Compound  Space group  Case  Method  ⟨vF⟩ [×10⁵ m/s]
Zr-Au compound ZrAu3  Pmmn  r²SCAN meta-GGA geometry, axes labelled b, c, a from longest to shortest  r²SCAN  5.53